r²SCAN gives ordered K$_{1.5}$Rb$_{0.5}$FCl [Pm, no. 6] (remark: doubtful: it includes the strain energy of another functional's geometry) a ΔH$_{mix}$ relative to Rb$_{2}$FCl (Pma2) and K$_{2}$FCl (Pma2) of -10.22 meV atom⁻¹.
PBEsol predicts that neutral carbon on the tungsten site (site 2 of 2) in WSiC$_{2}$ [P3m1, no. 156] (biaxially strained by -0.5% in the (0001) plane (ordered-cell indices), supercell of 32 atoms, chemical potentials of the pure elements) has a defect formation enthalpy ΔH$_{f}$ of 2.0 eV.
revPBE predicts that Fe$_{2}$CoNi [P4/mmm, no. 123] (remark: doubtful: it includes the strain energy of another functional's geometry) has a formation energy of 0.0 eV/atom.
LDA gives an aluminum substitutional on mercury in HgMnTe$_{2}$ [P$\bar{4}$m2, no. 115] (1 in every 8 substituted) (remark: doubtful) a net magnetic moment of the simulation cell (spin only) of 0.000 Bohr magnetons and a maximum local spin moment of 4.334 Bohr magnetons.
RPBE predicts that Co3Al [Pm-3m] has a N(E) within ~0.2 eV of E$_{F}$ of 1.491 states/eV per atom, a mean Fermi speed of 1.680 10⁵ m/s, a spin polarisation in the vicinity of the Fermi level of -79.03 % and a maximum local spin moment of 1.293 Bohr magnetons.
PBE predicts that the (0001) surface of alpha-Ti [P63/mmc] (9.3 Å film) has a work function φ of 4.4 eV. Measurements on it find a work function of 4.45 eV (hcp, (0001) face).
PBEsol gives the PtPdSi$_{2}$ (010) surface [Pmc2$_{1}$, no. 26] (18.2 Å thick layer) (remark: doubtful: it includes the strain energy of another functional's geometry) a surface energy of 2.3 J m⁻².
PBEsol predicts that the fcc La (111) surface (11.8 Å thick layer) has a mean distance to the closest neighbouring atom of 3.509 Å, a z$_{max}$ − z$_{min}$ of the slab's atomic positions of 8.611 Å and a minimum interatomic distance of 3.509 Å.